Computed values

We ran LAK on Sc6CuTeSe [#174] (remark: doubtful: it includes the strain energy of another functional's geometry) and found that its ΔE_mix vs. P-62m Sc6CuTe2 and P-62m Sc6CuSe2 is 3.863 meV atom⁻¹.